Simulation summary

1. gaseous dimethoxydimethylsilane (SiMe2(OMe)2), C atom (bonded to 3 H and Si; one of 2 alike), one molecule in free space: r2SCAN+rVV10 bonded C–H distance 1.09 Å, bonded C–Si distance 1.85 Å
2. CHC* → C2* + H* on Mo(321): optB88-vdW//rev-vdW-DF2 (remark: the same calculation in rev-vdW-DF2 missed its lab check) barrier height from the adsorbed reactant to the transition state 0.76 eV
3. Σ9 (114)[1-10] symmetric tilt grain boundary in rock-salt TaC: DFT-PBEsol (remark: not checked against measurements) interfacial work of separation 3.49 J/m2
4. amorphous In-Ga oxide (In:Ga = 1:1), O atom (bonded to 4 In; 2.80 Å from the defect) at an O vacancy holding two H (charge 0; as two H on metals; the missing O was bonded to 2 In and 1 Ga; nearest metals Ga at 1.9 Å, In at 2.1 Å, In at 2.2 Å, Ga at 3.6 Å and In at 3.7 Å): DFT-r2SCAN (remark: such values missed their lab check; a learned potential made the glass) ¹⁷O QCC (C_Q) -3.43 MHz, electric field gradient asymmetry parameter 0.51
5. bcc W(110) / 1 atomic plane of rock-salt TiN(001) / bcc W(110) junction, stack listed bottom to top, 15:12:15 surface unit cells, maximum strain 2.2%, twist between close-packed rows of successive crystals 8° then 8°: DFT-r2SCAN (remark: an idealized interface; a layer is distorted or partly rebuilt; a lower structure may exist) areal Bader charge density of the bottom W 1.4 e/nm², net Bader charge per unit area of the TiN -3.1 e/nm², Bader charge transfer per unit area, top W (positive when this W donates electrons) 1.7 e/nm²
6. reaction RuH2(PF3)4(g) + 4 N2O(g) → Ru(s) + 4 POF3(g) + H2(g) + 4 N2(g): rev-vdW-DF2 (remark: this method missed its lab check, putting depositions too far uphill) ΔE_elec of reaction -10.06 eV, Gibbs free energy change at 200 °C for gaseous reactants and products each at 1 bar -12.88 eV, Gibbs free energy change at 300 °C for gaseous reactants and products each at 1 bar -13.41 eV, Gibbs free energy change at 400 °C for gaseous reactants and products each at 1 bar -13.94 eV
7. 4H-SiC (P6₃mc), silicon-site beryllium, lowest-energy configuration for each charge state: DFT-HSE06 (remark: the spin is unsure; not checked against measurements) relaxation volume ΔV_rel of the 0 charge state -0.4 Å³, rate of change of formation energy with (001) in-plane biaxial tensile strain at charge 0 55 meV/%, strain derivative of the defect formation energy for uniaxial stress along [100] (tensile strain positive), charge state 0, minimum over defect orientations 13 meV/%, strain sensitivity of the defect formation energy under [100] uniaxial tensile stress, signed maximum over orientations (q = 0) 26 meV/%
8. amorphous InGaZnO₄ with a low mass density of 5.53 g cm⁻³, 24 Zn atoms, quenched structure 1, no defects: r2SCAN with semicore states (remark: such values missed their lab check; a learned potential made the glass) all-site mean magnitude of C_Q (eQV_zz/h) for ⁶⁷Zn 22.1 MHz, mean zinc-67 quadrupolar coupling magnitude C_Q for the 20 atoms with 4 oxygen nearest neighbours 22.6 MHz, mean zinc-67 quadrupolar coupling magnitude C_Q for the 4 atoms with 5 oxygen nearest neighbours 20.0 MHz
9. amorphous SiOCN network in which 11% of the atoms are hydrogen (simulation cell Si₄₀O₄₀N₁₈C₁₀H₁₄), reaction Si-O + NH3 → Si-NH2 + H-O of one molecule with one Si-O bond, one bond selected for low TS and product energies, r = 1.65 Å, CN(attacked Si) = 2 O + 2 N, CN(leaving O) = 2 Si, angle at the leaving atom 134°: r2SCAN+rVV10 (remark: this method missed its lab check on reaction energies; the glass is a bond-switching model) ΔG_rxn (25 °C, each gas at 1 bar) -0.46 eV, ΔG_rxn (400 °C, each gas at 1 bar) 0.11 eV, ΔG_rxn (900 °C, each gas at 1 bar) 0.80 eV
10. gaseous CoCl(OH), name: chloro(hydroxo)cobalt: ωB97M-V without VV10//ωB97X-D3(BJ) (remark: not checked against measurements) electronic contribution to the mean static polarizability 6.82 Å³
11. AlHF* → AlF* + H* on Rh(111): rev-vdW-DF2 (remark: this method missed its lab check; a bond is so stretched that an adsorbate may be little more than its pieces) barrier height from the adsorbed reactant to the transition state 0.02 eV
12. HfZrO₄ (Pc), complex of oxygen-site fluorine and oxygen-site carbon, polar orthorhombic phase, Hf and Zr in alternate (001) planes, charge -3, on the O site with 2 Hf at 2.12 to 2.24 Å and 2 Zr at 2.15 to 2.26 Å and the O site with 2 Hf at 2.04 to 2.13 Å and 1 Zr at 2.17 Å, atom: F with 2 Hf at 2.13 to 2.43 Å, 1 Zr at 2.14 Å and 6 O at 2.41 to 2.73 Å, part of the defect: DFT-r2SCAN F Bader charge q (ground state) -0.80 e
13. monoclinic HfO₂ (P2₁/c), Alᵢ migration, path: the lowest for long-range travel within one plane, charge +3: DFT-HSE06 (remark: not checked against measurements) lowest principal value of the migration dipole tensor, P_saddle − ⟨P_ground⟩ with the ground state averaged over its orientations (positive when it dilates the lattice) -12.3 eV, intermediate principal value of the saddle-point elastic dipole tensor relative to the orientation-averaged ground state (positive = expansive) 10.1 eV, highest principal value of the activation elastic dipole tensor (saddle point minus orientation-averaged ground state, positive for expansion) 18.5 eV
14. IrAl (Pm3̄m), hydrogen interstitial, lowest-energy site, H coordinated by 2 Ir and 4 Al, relative to gas-phase H₂: PBEsol on rescaled r2SCAN geometries (remark: not checked against measurements; the real crystal is probably full of vacancies, unlike this ideal one) dissolution energy neglecting zero-point vibrations 1.40 eV, ZPE-corrected solution energy (ZPE from r2SCAN) 1.47 eV
15. substitutional nitrogen impurity (N_O) in an amorphous oxide of Ga and Zn in the atomic ratio 1:2, O site, original bond lengths 1.85 Å (Ga) and 1.97, 2.02, 2.12 Å (Zn): DFT-HSE06 (remark: a learned potential made the glass; not checked against measurements, and a related check on crystals missed; a single hole may be bound too weakly; one site in one model) (+/0) level's depth below the conduction band minimum 1.60 eV, (0/-) level's depth below the conduction band minimum 0.74 eV, (+/0) level relative to the valence band maximum 1.17 eV, (0/-) level relative to the valence band maximum 2.03 eV
16. amorphous InGaZnO_x (In/Ga/Zn molar ratio 5/1/6), H atom (of a hydroxyl; nearest O at 0.968 and 2.09 Å; its O has Zn at 2.03 Å (which has 6 O), In at 2.16 Å (5 O)) at interstitial H (charge -1; as a hydroxyl; nearest metals Zn at 2.5 Å, In at 2.6 Å, In at 2.6 Å, Ga at 2.7 Å and Zn at 2.9 Å): DFT-r2SCAN (remark: such values missed their lab check, which had only other elements; a learned potential made the glass; it may ionize in a larger cell; metals trap two of the electrons, and in HSE06 such forms are almost never as stable as charge +1) ²H C_Q 0.287 MHz, electric field gradient asymmetry parameter 0.05
17. a-In-Zn-O (cation ratio In:Zn = 1:1), In atom (bonded to 6 O at 2.08 to 2.30 Å), quenched structure 3, no defects: DFT-r2SCAN (remark: such values missed their lab check, which had only other elements; a learned potential made the glass) ¹¹⁵In NQCC (C_Q) -190 MHz, electric field gradient asymmetry parameter 0.24
18. amorphous InGaZnO_x (In/Ga/Zn molar ratio 3/1/1), O atom (bonded to 4 In; 2.96 Å from the defect) at an O vacancy holding one H (charge -1; as H on metal; the missing O was bonded to 3 In and 1 Ga; nearest metals Ga at 1.7 Å, In at 2.4 Å, In at 2.6 Å, In at 2.9 Å and In at 3.4 Å): DFT-r2SCAN (remark: not checked against measurements; a learned potential made the glass; it may ionize in a larger cell; metals trap two of the electrons, and in HSE06 such forms are almost never as stable as charge +1; includes a lasting rearrangement of the glass; without the cell's charged background, about 0.2 eV higher per unit of positive charge; with the core hole its sign may differ) initial-state chemical shift of the O 1s binding energy from its mean in the defect-free film 0.06 eV, O 1s binding energy shift in the initial-state approximation, relative to the same atom without the defect 0.09 eV
19. TaSi₂ (P6₄22), (101̄0) surface, outer planes as cut: Ta/Si2/Si/Ta2 at depths of 0.0/0.7/1.3/2.1 Å: optB88-vdW//rev-vdW-DF2 (remark: not checked against measurements) WF 4.12 eV [experimental value: TaSi2 (P6222): work function = 4.71 eV (298 K)]
20. TiC (Fm3̄m), vacancy-mediated migration of cobalt, occupying the Ti lattice site, associated with a missing Ti atom: RPBE on r2SCAN geometries (remark: not checked against measurements) solute–vacancy binding enthalpy at 0 K (positive when the pair is bound) 0.91 eV
21. hydroxylated monoclinic ZrO2(-111), with 4.5 bridging OH per nm², reaction C3H9Si* + H2 → C3H10Si + H* at a full inhibitor layer of (dimethylamino)trimethylsilane (bound by SiMe3(NMe2) + H* → SiC3H9* + C2H7N; 3.0 per nm²), 1.33 nm² cell: HSE06-D3(BJ)//r2SCAN+rVV10 (remark: r2SCAN+rVV10 missed its lab check on layers' densities and losses) activation energy E_a referenced to the adsorbed state 2.06 eV, TS energy relative to separated reactants 2.00 eV, reaction energy to the adsorbed products, relative to the separated reactants 0.86 eV, ΔE_rxn (separated reactants → separated products) 1.65 eV, energy cost of desorbing the volatile by-product 0.79 eV
22. a 3-atom Ni cluster on TiN(111), with a full layer of O in the places of the next N, lowest form found, unreacted with the surface: r2SCAN+rVV10 (remark: this method missed its lab check; an idealized termination) −E_form per atom of the adsorbed cluster, relative to isolated adatoms (positive = stable) 0.48 eV, per-atom energy with the bulk metal as zero 1.86 eV, E_b/n relative to isolated gas-phase atoms (positive = bound) 2.99 eV
23. GaN, fluorine interstitial, charge 0, spin 1/2, about Cs symmetry, nucleus: F with 1 Ga at 1.87 Å and 1 N at 2.14 Å, part of the defect, 2.14 Å from the atom with the most spin: PBEsol on HSE06 geometries (remark: this charge is never the stable one; in a test radical the isotropic part was over 25% off the all-electron value) a_iso(¹⁹F) 260 MHz, anisotropic hf coupling A_aniso of ¹⁹F (A∥ = A_iso + 2A_aniso) 169 MHz
24. *SiH₃Cl → *SiH₃ + *Cl on t-WSi₂(112) (tetragonal phase, Si-terminated): r2SCAN+rVV10//rev-vdW-DF2 (remark: the same calculation in rev-vdW-DF2 missed its lab check) barrier height from the adsorbed reactant to the transition state 0.32 eV, E_TS relative to the gas-phase reactant -0.03 eV
25. Si, substitutional copper atom, charge +1, spin 1, about C3v symmetry, nucleus: Cu with 4 Si at 2.35 to 2.42 Å, part of the defect and with the most spin: DFT-HSE06 (remark: the ground state is unsure) local spin population from Voronoi analysis 0.354 electrons, local s-channel spin population (PAW-sphere projection) -0.003 electrons, spin-up minus spin-down p occupation in the atom's PAW sphere 0.076 electrons, d-orbital spin population in the atom's PAW sphere 0.068 electrons
26. an O vacancy in amorphous In-Zn oxide (In:Zn = 2:1), 168-atom sample no. 3: HSE06 (relaxed in HSE06) (remark: a learned potential made the glass; not checked against measurements; corrected for the glass's own relaxation; a lower path may be missing) percolation threshold energy for long-range hopping above the most stable site, charge state +2 1.21 eV
27. amorphous In-Ga oxide (In:Ga = 1:5), Ga atom (bonded to 6 O; 2.95 Å from the defect) at an O vacancy holding two H (charge +2; as one H on metal and a hydroxyl; the missing O was bonded to 3 Ga; nearest metals Ga at 2.0 Å, Ga at 2.2 Å, Ga at 2.6 Å, Ga at 3.2 Å and Ga at 3.4 Å): LAK on r2SCAN geometries (remark: such values missed their lab check; a learned potential made the glass) C_Q(⁷¹Ga) -6.9 MHz
28. Nb(110) with 4.9 Cl per nm² on its terrace, etch step *NbOCl2 + *Cl → NbOCl3(g) (the Nb is an adatom, and takes Cl from the terrace), 1.23 nm² cell: RPBE//r2SCAN+rVV10 (remark: not checked against measurements; the initial surface has a lower form) reaction energy to the separated products 2.02 eV, ΔE_rxn (to adsorbed products) -0.09 eV
29. β-Ga2O3 (C2/m), Au on Ga's site, charge 0, on the Ga site with 6 O at 1.94 to 2.07 Å, atom: Au with 6 O at 2.00 to 2.49 Å, part of the defect: r2SCAN ΔSCF (remark: such values missed their lab check, which had only other elements; the frozen core may make Au's shifts too large; less sure, as charge may have moved towards the hole) Au 4f XPS chemical shift vs. Au on the Ga site (q = -2) 2.92 eV, final-state contribution to the Au 4f core-level shift relative to Au on the Ga site in charge state -2 -0.30 eV
30. amorphous InGaZnO_x (In/Ga/Zn molar ratio 4/1/1), In atom (bonded to 5 O and 1 H; to 6 O without the defect; 2.32 Å from the defect) at interstitial H (charge -1; as H on metal; nearest metals Zn at 1.7 Å, In at 2.3 Å, In at 2.4 Å, In at 2.5 Å and In at 3.0 Å): LAK on r2SCAN geometries (remark: such values missed their lab check, which had only other elements; a learned potential made the glass; usually not the lowest form at this charge; includes a lasting rearrangement of the glass) ¹¹⁵In NQCC (C_Q) 194 MHz
31. clean Cu(111), N atom (in C2H6N; bonded to 2 C, and to 2 Cu of the surface) of the adsorbed product of the step Ti(NMe2)4 → Ti(NMe2)3* + NMe2*, θ = 1.14 nm⁻²: PBEsol ΔSCF on r2SCAN+rVV10 geometries (remark: not checked against measurements; the product may have lower forms) ΔE_B(N 1s) vs. gas-phase Ti[N(CH3)2]4 (N bonded to 2 C and Ti) after adding Φ of the adsorbate-free surface to the Fermi-referenced E_B -0.12 eV
32. gaseous TeOCl, name: chlorooxotellurium: ωB97M-V//ωB97X-D3(BJ) (remark: a ground state's spin is unsure) adiabatic electron affinity (EA_a) 2.23 eV